At the r2SCAN level, Ba2HgP2 [Cmc21, no. 36] shows a calculated band gap of 0.63 eV. According to PBEsol+DMFT, HNiO2 [Pmn21] has a calculated band gap of 0.00 eV. In the lab, HNiO2 (phase not stated) shows an optical gap of 1.75 eV (approximate, n-type, charged electrode material, optical absorption). According to TASK, BSb [P42/mnm, no. 136] has a calculated band gap of 0.97 eV. According to MS-B86bl, Ti5Mo4 [P-3m1, no. 164] (-2.4% isotropic strain within the (10-10) plane) has a calculated band gap of 0.00 eV. At the HSE06 level, LaTi7O12 [Im-3, no. 204] (using the LaMn7O12 cell parameters) shows a calculated band gap of 0.00 eV. According to rVV10, C8H7SbTe2 [P21, no. 4] (-1% isotropic strain within the (001) plane) has a calculated band gap of 0.55 eV. According to r2SCAN, CrAu6In [P4/mmm, no. 123] (FM state) has a calculated band gap of 0.00 eV. At the TASK level, NbRu4Co3 [Cmm2, no. 35] (at p = 1.5 GPa) shows a calculated band gap of 0.00 eV. At the mTASK level, LaBiIn2O6 [Pmn21] shows a calculated band gap of 4.19 eV. According to SCC-DFTB+LJ (tight binding), C7H8S [P21] has a calculated band gap of 4.37 eV. At the HSE06+D3(BJ) level, C34H28N4 [C2/m] (at 6 GPa) shows a calculated band gap of 1.61 eV. According to WC, Li3GaH6 [C2/m, no. 12] has a calculated band gap of 0.74 eV.